Calculated properties

crystal, symmetry, experimental value, functional, net magnetic moment μ [μB/atom]
rhombohedral CrBiO3, R3c, "CrBiO3 (C2/c): saturation moment per atom 0.01 μB (in a saturating field, approximate weak net moment of antiferromagnet, below 120 K)", r2SCAN+U, 0.00